Computed values

nisbite (nickel diantimonide), (001) in-plane biaxial strain of -1.2%
functional: GGA-PBE
longest distance from Ni to its first shell of neighbours: 2.590 Å
strain normal to the (001) plane: 1.018 %

Fe2Co3Ni (Cm), +1.5% biaxial strain in the (100) plane
functional: GGA-PBE
longest distance from Ni to its first shell of neighbours: 2.869 Å
strain normal to the (100) plane: -1.298 %

MnP-type nickel monosilicide, -0.5% uniaxial deformation along [010]
functional: GGA-PBE
longest distance from Ni to its first shell of neighbours: 2.698 Å
mean transverse strain: 0.213 %

Pt2Ni2GeSi3 (Pm, no. 6), (001) in-plane biaxial strain of +0.8%
functional: GGA-PBEsol
longest distance from Ni to its first shell of neighbours: 2.913 Å
strain normal to the (001) plane: -0.835 %

Pt3NiSi4 (Pm, no. 6), (001) in-plane biaxial strain of +2%
functional: GGA-PBEsol
longest distance from Ni to its first shell of neighbours: 2.864 Å
strain normal to the (001) plane: -1.935 %

Pt2Ni2SiGe3 (Pm), -1% biaxial strain in the (001) plane
functional: GGA-PBEsol
longest distance from Ni to its first shell of neighbours: 2.873 Å
strain normal to the (001) plane: 1.218 %

Ti3NiSi4 (Pm, no. 6), +0.5% uniaxial deformation along [010]
functional: DFT-LDA
longest distance from Ni to its first shell of neighbours: 2.838 Å
mean transverse strain: -0.265 %

CoPt2Ni (Pmmm, no. 47), (100) in-plane biaxial strain of -1.5%
functional: GGA-PBEsol
longest distance from Ni to its first shell of neighbours: 2.697 Å
strain normal to the (100) plane: 1.184 %

Ni5S8 (C2/m), +1% biaxial strain in the (001) plane
functional: GGA-PBE
longest distance from Ni to its first shell of neighbours: 2.679 Å
strain normal to the (001) plane: -0.645 %

NiAuSn6Bi2 (C2), -0.75% biaxial strain in the (010) plane
functional: GGA-PBEsol
longest distance from Ni to its first shell of neighbours: 2.766 Å
strain normal to the (010) plane: 0.694 %

Fe2CoNiB2 (Pma2, no. 28), (001) in-plane biaxial strain of +1.5%
functional: GGA-PBEsol
longest distance from Ni to its first shell of neighbours: 2.693 Å
strain normal to the (001) plane: -1.153 %

PdNi3Ge4 (Pm), -2.4% uniaxial strain along [100]
functional: GGA-PBE
longest distance from Ni to its first shell of neighbours: 2.921 Å
mean transverse strain: 0.915 %

PtNi3Ge2Si2 (Pm, no. 6), -4.5% uniaxial deformation along [001]
functional: GGA-PBE
longest distance from Ni to its first shell of neighbours: 2.874 Å
mean transverse strain: 1.529 %

RhCo4Ni (Cm), +1% biaxial strain in the (001) plane
functional: GGA-PBE
longest distance from Ni to its first shell of neighbours: 2.605 Å
strain normal to the (001) plane: -0.941 %

PbNi2O3 (Cmmm, no. 65)
functional: r²SCAN
longest distance from Ni to its first shell of neighbours: 1.892 Å

CoNiGe2 (Pmc21), -2% biaxial strain in the (100) plane
functional: GGA-PBE
longest distance from Ni to its first shell of neighbours: 2.888 Å
strain normal to the (100) plane: 2.760 %